Computed values

amorphous HfO2 with 6.7 OH per nm², reaction O-[C3H9Si]* + ZnEt2 → O-ZnEt* + [C3H9Si]Et (ZnEt2 = diethylzinc) at a full inhibitor layer of (dimethylamino)trimethylsilane (bound by SiMe3(NMe2) + H* → SiC3H9* + C2H7N; 2.5 per nm²), 1.19 nm² cell; HSE06-D3(BJ)//r²SCAN+rVV10 (remark: not checked against measurements; one patch of a glass that a learned potential made); ETS relative to the separated reactants 1.57 eV; Ea from the adsorbed state 2.24 eV; final-state energy with products adsorbed, relative to reactants at infinite separation -0.86 eV; reaction energy from the separated reactants to the separated products 0.10 eV
Ru(0001) (clean surface), reaction [C6H5O]* + Hf(NMe2)4 → NMe2* + [C6H5O]Hf(NMe2)3* (Hf(NMe2)4 = tetrakis(dimethylamido)hafnium) at a full inhibitor layer of phenol (bound by phenol → C6H5O* + ½ H2; 2.5 per nm²), in-plane cell area 1.57 nm², pressure of the gas 10 Pa; transition-state theory on r²SCAN+rVV10 (remark: not checked against measurements; an unconfirmed saddle; with estimated vibrations); lg(A/s⁻¹) for the forward reaction of the adsorbed reactant, T = 250 °C 8.6; base-10 logarithm of the unimolecular rate constant from the adsorbed state in s⁻¹ at 250 °C -5.1